monoclinic HfO2 in P2_1/c, Mg-Ta pair (MgHf–TaHf), charge -2, spin 1/2, about C1 symmetry, nucleus: O with 1 Ta at 1.98 Å, 1 Hf at 2.00 Å and 1 Mg at 2.04 Å, 1.98 Å from the atom with the most spin by DFT-HSE06 -> Fermi contact hyperfine coupling a_iso of ¹⁷O 2.76 MHz, ¹⁷O dipolar hyperfine coupling T (A∥ = a_iso + 2T) -1.83 MHz, eQV_zz/h at the ¹⁷O nucleus 1.22 MHz, quadrupolar asymmetry parameter ηQ 0.86, Voronoi spin population of the atom 0.012 electrons, p contribution to the site's PAW-sphere spin magnetisation -0.006 electrons